According to HSE06 on r2SCAN geometries, a Ga atom (bonded to 4 O; 2.87 Å from the defect) at an O vacancy holding one H (charge +1; as H on metal; the missing O was bonded to 1 Ga and 2 Zn; nearest metals Ga at 1.5 Å, Zn at 2.0 Å, Zn at 2.6 Å, Ga at 2.9 Å and Ga at 2.9 Å) in InGaZnO4 quenched into the amorphous state at 3 K ps⁻¹ (remark: such values missed their lab check; a learned potential made the glass; includes a lasting rearrangement of the glass) has a ⁷¹Ga quadrupolar coupling constant C_Q of -14.2 MHz.